Computed values

| formula | symmetry | method | perceptual lightness L* | CIELAB a* | CIELAB yellow-blue coordinate b* | C* value in CIELAB color space |
|---|---|---|---|---|---|---|
| BaRhCuSb2 | P4/nmm | r2SCAN meta-GGA | 71 | 6 | -2 | 6 |
| Mg2HfNb3N6 | C2/m | r2SCAN meta-GGA | 73 | 2 | 17 | 17 |